With ωB97M-V/SMD//B3LYP-D4, we obtain for aqueous-phase scission of the zirconium–oxygen bond in Zr(OH)₃-OZr(OH)₃ (a molecular model for ZrO₂) by the HF₂⁻ ion (6 additional explicit water molecules, 1 M etchant, pathway in which the metal first binds the incoming group) (remark: this method missed its lab check; the change with temperature is unreliable; the metal has fewer neighbors than in many solids, so may react far more easily than its film; the metal may hold too few waters; ωB97M-V's barriers on metals are below measured ones; forms with a further bridge, which can be much lower, were left out) a maximum Gibbs energy rise from the reactants or any minimum to a later transition state at 80 °C of 61.2 kJ mol⁻¹ and a base-10 logarithm of the per-bond Eyring rate in s⁻¹ at 80 °C and an etchant concentration of 1 mol L⁻¹ of 3.8.